Simulation summary

When a Ga atom (bonded to 4 O; 3.66 Å from the defect) at an O vacancy (charge +2; the missing O was bonded to 2 In and 1 Ga; nearest metals In at 2.2 Å, Ga at 2.3 Å, In at 2.4 Å, In at 3.3 Å and Ga at 3.6 Å) in amorphous InGaZnO₄ with a low mass density of 5.53 g cm⁻³ is calculated with HSE06 on r2SCAN geometries (remark: such values missed their lab check; a learned potential made the glass), the ⁷¹Ga QCC (C_Q) is 5.4 MHz.